First-principles data

crystal	symmetry	case	functional	enthalpy of formation [eV/atom]
B3P3N8	P-1, no. 2	no spin	hybrid DFT (HSE06)	-0.71